## HoCo3B2 in P6/mmm
r2SCAN meta-GGA results
mean Ho Bader volume: 13.6 Å3
mean Co Bader volume: 11.1 Å3
mean B Bader volume: 8.4 Å3

## Sr2AgIn6 in C2/m
r2SCAN meta-GGA results
mean Sr Bader volume: 21.4 Å3
mean Ag Bader volume: 25.3 Å3
mean In Bader volume: 29.9 Å3